Calculated properties

We ran DFT (r2SCAN) on Ta7Co [Im-3m] (on the lattice of V7Co) and found that its mean nearest-neighbour distance is 2.544 Å and its average nearest-neighbor distance at the 8-coordinate Ta site is 2.544 Å.

When BaVAs2O8 [C2/m, no. 12] (biaxially strained by +1% in the (001) plane) is calculated with DFT (r2SCAN), the unit-cell edge length a is 8.291 Å, the lattice constant b is 5.499 Å, the c is 7.732 Å, the D_calc is 4.407 g cm⁻³, the mean nearest-neighbour distance is 1.797 Å and the shortest bond length from V to its first coordination sphere is 1.867 Å.

We ran MACE-MPA-0 (machine-learned potential) on Y3LuTe2SeS [Pm, no. 6] (remark: without LO-TO splitting) and found that its highest phonon wavenumber at q = 0 (without LO–TO splitting) is 283 cm-1.

When MoIrNi [P2_1/m, no. 11] is calculated with vdW-DF-C09, the cell volume per atom is 13 Å^3/atom.

When BaHgIn [P6_3/mmc, no. 194] is calculated with SG4, the formation energy per atom is -0.5 eV/atom.

We ran DFT-PBEsol on CmPt2 [Fd-3m] (at 12 GPa) and found that its electronic density of states near the Fermi level (within about 0.2 eV) is 0.492 states/eV per atom and its maximum local spin moment is 6.635 μB.

We ran PBEsol0 on Sn2S3Se [P-1, no. 2] (-3.6% (001) biaxial strain, out-of-plane dimension fixed) and found that its calculated Eg is 1.8 eV.

We ran DFT-PBEsol on Fe4PtPd [F-43m] (+2% uniaxial strain along [001]) and found that its electronic density of states near the Fermi level (within about 0.2 eV) is 0.740 states/eV per atom, its spin polarisation near the Fermi level is -5.77 %, its maximum local spin moment is 2.279 μB, its MAE (positive for easy axis) is 0.106 meV per atom, its MCA energy density (+ easy axis, − easy plane) is 1.379 MJ/m³ and its orbital moment of the most magnetic element is 0.037 μB.

We ran hybrid DFT (HSE06) on Mg4SeSTe2 [C2, no. 5] and found that its unit-cell edge length a is 8.680 Å, its lattice constant b is 12.16 Å, its c is 6.138 Å, its D_calc is 3.360 g cm⁻³ and its mean nearest-neighbour distance is 2.567 Å.

We ran hybrid DFT (HSE06) on V2Sn2S7Se [P3m1] (at 1 GPa) (remark: doubtful: the average over energy may be far from the value at the Fermi level itself, and can even change the other way) and found that its electronic density of states near the Fermi level (within about 0.4 eV) is 0.071 states/eV per atom.

When La4ScGa3O12 [P-1, no. 2] is calculated with DFT-PBEsol, the Debye temperature from elastic constants is 497.1 K.

When C5H9Br4Hg2NO2 [P1, no. 1] (lattice fixed to that of C5H9Cl4Hg2NO2) is calculated with DFT (LDA), the calculated Eg is 2.6 eV.

When Si3Ge4 [C2/m, no. 12] (P = 2 GPa) is calculated with DFT-PBEsol, the cell volume per atom is 21 Å^3/atom.

We ran PET-MAD-S 1.6 (machine-learned potential) on Al5N2PAs2 [Imm2, no. 44] and found that its cell volume per atom is 16 Å^3/atom.

When Y8Se3 [R-3m, no. 166] is calculated with SevenNet-0 (machine-learned potential), the cell volume per atom is 29 Å^3/atom.

We ran DFT-PBEsol on Ta2Cr3C2N3 [P3m1] (-2.25% biaxial strain in the (0001) plane) and found that its electronic density of states near the Fermi level (within about 0.2 eV) is 0.230 states/eV per atom, its strain energy per atom is 22.67 meV per atom and its average in-plane stress (tensile positive) is -17.98 GPa.